Calculated properties

Ti₂VTa₃Ge₃ (Amm2) by rSCAN (remark: doubtful: it includes the strain energy of another functional's geometry) → formation energy referenced to the P6̄2m phases of TiTaGe and VTaGe 31.77 meV per atom